Calculated properties

crystal	space group	method	result
Zr3Tc	Immm	DFT-r2SCAN	imaginary part of the interband dielectric function at 3 eV 22; imaginary part of the interband dielectric function at 5 eV 9.9
Y-Rh-In compound Y5RhIn2	Pbam	DFT-r2SCAN	DOS at the Fermi level 0.67 per eV per atom
lanthanum manganese selenide La2Mn2Se5	Ima2	r²SCAN+rVV10	⟨V_Bader⟩(La) 22.6 Å^3; ⟨V_Bader⟩(Mn) 13.3 Å^3; ⟨V_Bader⟩(Se) 33.2 Å^3
C28H28N4O2S2	P-1	r²SCAN+rVV10	bulk modulus B 12 GPa
strontium calcium plutonium nitride Sr3CaPu2N6	C2/m	DFT-r2SCAN	mh at 2° to the (001) plane normal 0.63 m_e; hole effective mass along the b axis 1.2 m_e; mh* (2° from a) 2.6 m_e
Cu3OPSe3	Cm	DFT-HSE06	computed minimum direct band gap 1.52 eV; bandgap calculated with spin–orbit coupling (SOC) 1.28 eV
uranium antimonide USb	R-3m	r²SCAN+rVV10	nearest-neighbour bond length d(U–Sb) 3.14 Å
Sc6SiTe5	C2/m	DFT-r2SCAN	DOS at the Fermi level 0.62 per eV per atom